Calculated properties

fluorite-type PtAl2 (Fm-3m), (111) surface, 6.8 Å film / PBE / electronic density of states near the Fermi level (within about 0.2 eV) 0.465 states/eV per atom
orthorhombic Fe3Pd(010) slab (Cmmm, no. 65), d_slab = 8.4 Å / PBE / electronic density of states near the Fermi level (within about 0.2 eV) 0.816 states/eV per atom / spin polarization ratio near the Fermi energy -54.10 % / maximum site-projected spin moment 2.864 Bohr magnetons
AlB2-type YB2(11-20) slab, d_slab = 11.5 Å / PBEsol / electronic density of states near the Fermi level (within about 0.2 eV) 0.376 states/eV per atom
hexagonal LaPd2In(10-10) slab (P63/mmc, no. 194), d_slab = 8.0 Å / PBE / electronic density of states near the Fermi level (within about 0.2 eV) 0.667 states/eV per atom
trigonal NiZnSn2(11-20) slab (P-3m1, no. 164), d_slab = 6.2 Å / PBEsol / electronic density of states near the Fermi level (within about 0.2 eV) 0.585 states/eV per atom
W2CoB2 (Immm), (100) surface, 4.7 Å film / PBEsol / electronic density of states near the Fermi level (within about 0.2 eV) 0.835 states/eV per atom
B2 NiAl / PBE / electronic density of states near the Fermi level (within about 0.2 eV) 0.416 states/eV per atom / average Fermi velocity 7.303 10⁵ m/s
δ-TiH2 / optB88-vdW / electronic density of states near the Fermi level (within about 0.2 eV) 0.596 states/eV per atom / average Fermi velocity 1.878 10⁵ m/s
tetragonal Ni2ZnGa (P4/mmm, no. 123) / WC / electronic density of states near the Fermi level (within about 0.2 eV) 0.529 states/eV per atom / average Fermi velocity 5.288 10⁵ m/s
rock-salt HfN / rVV10 / electronic density of states near the Fermi level (within about 0.2 eV) 0.313 states/eV per atom / average Fermi velocity 10.66 10⁵ m/s
WNi (P4/mmm), (110) surface, 9.3 Å film / LDA / electronic density of states near the Fermi level (within about 0.2 eV) 0.967 states/eV per atom
Ag2PdSn (Pmmn), (100) surface, 7.0 Å film / LDA / electronic density of states near the Fermi level (within about 0.2 eV) 0.382 states/eV per atom
orthorhombic TaReS2Te2(110) slab (Imm2, no. 44), d_slab = 15.3 Å / r²SCAN / electronic density of states near the Fermi level (within about 0.2 eV) 0.394 states/eV per atom
hexagonal CaLi2(10-10) slab, d_slab = 5.3 Å / vdW-DF-cx / electronic density of states near the Fermi level (within about 0.2 eV) 0.755 states/eV per atom
Heusler MnNi2Ge (Fm-3m) / LDA / electronic density of states near the Fermi level (within about 0.2 eV) 0.642 states/eV per atom / average Fermi velocity 4.205 10⁵ m/s / spin polarization ratio near the Fermi energy -21.97 % / maximum site-projected spin moment 3.681 Bohr magnetons
CaF2-type CoSi2(111) slab, d_slab = 6.2 Å / PBEsol / electronic density of states near the Fermi level (within about 0.2 eV) 0.556 states/eV per atom